First-principles data

amorphous InGaZnO4, In atom (neighbours O at 2.12, 2.12, 2.13, 2.14 and 2.22 Å; nearest metal Zn at 3.12 Å; 5.06 Å from the defect) at an O vacancy with one H 4.1 Å away (charge 0; as H on metal; the missing O was bonded to 2 In, 1 Ga and 1 Zn; the metals nearest to the vacant site are In at 1.9 Å, In at 2.1 Å, Zn at 2.2 Å, Ga at 3.3 Å and Ga at 3.4 Å) / LAK on r2SCAN geometries (remark: a learned potential made the glass; it may ionize in a larger cell; this form is never the stable one in HSE06) / Ns↑ − Ns↓ in the atom's PAW sphere: 0.003 electrons / np↑ − np↓ within the atomic PAW sphere: 0.000 electrons / nd↑ − nd↓ in the atom's PAW sphere: 0.000 electrons